Calculated properties

With ωB97M-V//ωB97X-D3(BJ), we obtain for dissociative ionization of gaseous TeCl4 into TeCl3 + Cl⁺ + 2 e⁻ by electron impact (remark: not checked against measurements) a thermochemical threshold at 0 K of 15.45 eV. With rev-vdW-DF2, we obtain for the reaction SiHBr* → SiH* + Br* on Si-terminated TaSi2(10-12) a TS Si···Br distance (bond cleavage) of 2.81 Å, a rigid-slab imaginary frequency at the first-order saddle point, given as a positive number of 100 cm^-1, a net atomic Bader charges summed over the adsorbate in the transition state of -0.45 e and a ZPVE correction to the forward barrier height of -0.03 eV.